Within r2SCAN meta-GGA, Y2GeSi2 (space group Immm) is found to have a twice the first moment of the Eliashberg function α²F(ω) in r2SCAN of 141 meV² and a logarithmic moment ω_log of the Eliashberg spectral function at the r2SCAN level of 13.7 meV.

Within r2SCAN meta-GGA, cubic Ca4Rh3H12 (space group #229) is found to have a twice the first moment of the Eliashberg function α²F(ω) in r2SCAN of 2012 meV² and a logarithmic moment ω_log of the Eliashberg spectral function at the r2SCAN level of 63.8 meV.

tetragonal Hf2Ag (space group #139) was studied in r2SCAN meta-GGA, where its twice the first moment of the Eliashberg function α²F(ω) in r2SCAN equals 31 meV² and its logarithmic moment ω_log of the Eliashberg spectral function at the r2SCAN level equals 10.2 meV.